Simulation summary

RPBE run on cubic Sc₄Sb₃ (100) [I-43d] finished: energy of nitrogen adsorption with the revised Perdew–Burke–Ernzerhof (RPBE) functional = -2.96 eV
HSE06 hybrid DFT run on rhombohedral Mg₂SeS [R-3m] finished: calculated Eg = 2.91 eV
HSEsol run on Zn16Be16Te31S [Imm2] finished: formation energy from the elements = -0.53 eV atom⁻¹
HSE06 hybrid DFT run on Co16FeGe7O32 [Cm] (remark: the magnetic order is undecided) finished: magnetic moment per atom = 0.79 μB/atom
r2SCAN+rVV10 run on monoclinic AuSbTe [C2/c] finished: D_calc = 9.09 g/cm3, formation energy with respect to competing phases = -37 meV/atom, atomization energy per atom = 3.16 eV atom⁻¹
r2SCAN with spin-orbit coupling run on monoclinic Cu₃In₂GaSe₆ [C2] finished: VBM spin splitting (r2SCAN) = 0.000 meV, r2SCAN k-linear spin-splitting coefficient at the VBM = 0.09 eV Å, Rashba contribution to the spin texture at the valence band edge (r2SCAN) = 0.00 %, proportion of spin along one axis at the top of the valence band (r2SCAN meta-GGA) = 56 %, r²SCAN-calculated overall uniaxial share of spin polarisation at the valence band edge = 52 %
r2SCANh run on SrZn15Si16As16P16 [C2] finished: calculated Eg = 1.91 eV
r2SCAN+rVV10 run on Hf3C2N [P-3m1] finished: mean atomic volume = 12.1 Å³/atom
r2SCAN+rVV10 run on orthorhombic LaBiSe₃ [Pnma] finished: mean atomic volume = 28.0 Å³/atom
G0W0 with spin-orbit coupling run on orthorhombic TlBiO₃ [Pnma] finished: calculated Eg = 1.75 eV
r2SCAN meta-GGA run on cubic TiTaOs₂ [Fm-3m] finished: incompressibility = 286 GPa
r2SCAN meta-GGA run on cubic Zr₂TcRh [Fm-3m] finished: degree of elongation of the equilibrium particle shape = 1, particle flatness (Wulff model) = 1, weighted surface energy γ̄ (Wulff shape) = 2.274 J/m², energy of formation of a 5 nm nanocrystal = -0.393 eV atom⁻¹, ECS sphericity = 0.96